Calculated properties

* GaIn₅Te₄Se₂, sheet: PBE0@PBE calculated band gap 2.95 eV
* Ti₂La₂SiO₉ [C2/m], Sc at the La position (Sc_La) (7-fold site), 1 in 4: DFT (PBEsol) calculated widest gap near the Fermi level 2.674 eV, calculated gap between filled and empty levels 2.674 eV
* HfO₂ [Pca2₁], neutral vacancy on the Hf sublattice (V_Hf), 24-atom cell: HSE03 calculated widest gap near the Fermi level 3.308 eV, calculated gap between filled and empty levels 0.790 eV, net spin moment of the cell 4 μB, largest spin moment on one atom 0.861 μB [experiment: HfO2 (phase not stated): band gap = 5.6 eV (approximate, gate dielectric)]
* WPBr [R3m], sheet, 1 layer: PBE+D3(BJ) (remark: doubtful) electron affinity 5.61 eV